Q: What does LAK on r2SCAN geometries give for B-doped Si3Ge (P-4m2, 2.08% of Si sites substituted, 7.5×10²⁰ cm⁻³) (ordered alloy, periodic array of neutral dopants, site beside 4 Si, at the undoped r2SCAN lattice, site symmetry -42m, no spin-orbit coupling) (remark: not checked against measurements; another form is close in energy, and other methods may prefer it)?
A: The Fermi level below the valence band edge (undoped host with as many holes in jellium) is 0.278 eV.

Task: estimate the LAK on r2SCAN geometries result for Si (Fd-3m) with In on 3.12% of the Si sites (1.5×10²¹ cm⁻³) (periodic array of neutral dopants, at the undoped r2SCAN lattice, no spin-orbit coupling) (remark: not checked against measurements).
Answer: Fermi level below the valence band edge (undoped host with as many holes in rigid bands) 0.392 eV and density of states at the Fermi level (undoped host with as many holes in rigid bands) 6.4e+21 per eV per cm³

Q: What does TASK on r2SCAN geometries give for GaAs (F-43m) at a substitutional Mg doping level of 3.4×10²⁰ cm⁻³ (Ga-site dopant fraction x = 1.56%) (neutral dopants arranged periodically, fixed undoped r2SCAN cell, without spin-orbit interaction) (remark: not checked against measurements)?
A: The Fermi level below the valence band edge is 0.144 eV and the Fermi level below the conduction band edge is 1.687 eV.

Q: What does r2SCAN give for Si:Ga (Fd-3m, [Ga] = 2.3×10²⁰ cm⁻³, 0.463% of Si sites) (neutral dopants arranged periodically, fixed undoped r2SCAN cell, without spin-orbit interaction) (remark: not checked against measurements)?
A: The Fermi level below the valence band edge (undoped host with as many holes in rigid bands) is 0.118 eV and the density of states at the Fermi level (undoped host with as many holes in rigid bands) is 3e+21 per eV per cm³.

Task: estimate the TASK on r2SCAN geometries result for aluminum-doped 4H-SiC (P6_3mc) with [Al_Si] = 3.8×10²⁰ cm⁻³ (0.781% of that sublattice) (uncharged dopants in a regular array, each on a hexagonal site next to 4 carbon atoms, r2SCAN lattice as before doping, 3m symmetry at the dopant, SOC ignored) (remark: not checked against measurements; another form is close in energy, and other methods may prefer it).
Answer: Fermi level below the valence band edge 0.073 eV and Fermi level below the conduction band edge 2.988 eV

Q: What does LAK on r2SCAN geometries give for substitutional Si_(1−x)Ga_x (Fd-3m, x = 3.12%, [Ga] = 1.5×10²¹ cm⁻³) (neutral dopants arranged periodically, fixed undoped r2SCAN cell, without spin-orbit interaction) (remark: not checked against measurements)?
A: The Fermi level below the valence band edge (undoped host with as many holes in rigid bands) is 0.392 eV and the density of states at the Fermi level (undoped host with as many holes in rigid bands) is 6.4e+21 per eV per cm³.

Q: What does TASK on r2SCAN geometries give for Ga-doped Si3Ge (P-4m2, 2.08% of Si sites substituted, 7.5×10²⁰ cm⁻³) (ordered alloy, periodic array of neutral dopants, site beside 2 Si and 2 Ge, at the undoped r2SCAN lattice, site symmetry mm2, no spin-orbit coupling) (remark: not checked against measurements; another form is close in energy, and other methods may prefer it)?
A: The Fermi level below the valence band edge (undoped host with as many holes in jellium) is 0.317 eV.

Task: estimate the HSE06 on r2SCAN geometries result for 3C-SiC (F-43m) with B on 3.12% of the Si sites (1.5×10²¹ cm⁻³) (periodic array of neutral dopants, at the undoped r2SCAN lattice, no spin-orbit coupling) (remark: not checked against measurements).
Answer: Fermi level below the valence band edge (undoped host with as many holes in jellium) 0.173 eV